First-principles data

a-InGaZnO4 at a low density of 5.24 g/cm³, Ga atom (bonded to 5 O at 1.86 to 2.25 Å), sample 2, generated by quenching, no defect introduced | HSE06 on r²SCAN geometries (remark: such values missed their lab check; a learned potential made the glass) | quadrupole coupling C_Q of ⁷¹Ga -11.2 MHz